Simulation summary

Crystal  System  Functional  Remark  Contrib. of named motion to band [%]
alpha-cristobalite SiO₂ (101) surface carrying 4.9 × 10¹⁴ single silanols/cm²  band of the rock of CH3 bonded to Si (the higher in wavenumber of 2 such; 4 modes per cell) at the reacting site after the step O-H* + SiMe3(NC4H8) → O-SiMe2(NC4H8)* + CH4, 1.6 nm² supercell  r2SCAN+rVV10  the product may have lower forms  43
Al₂O₃(0001) (α phase, bare surface)  band of the Al-O stretch of O bonded to three Al and Hf (mixed with the motion of the slab's own bonds; antisymmetric Al-O stretch of O bonded to two Al and Hf; one mode per cell) at the reacting site before the step HfCl3* → HfCl2* + Cl* (earlier: HfCl4 dissociates at its bond to Cl), 1.4 nm² supercell  r2SCAN+rVV10  other bonds also changed, which the equation doesn't show; less sure, as it couples to atoms that were held  43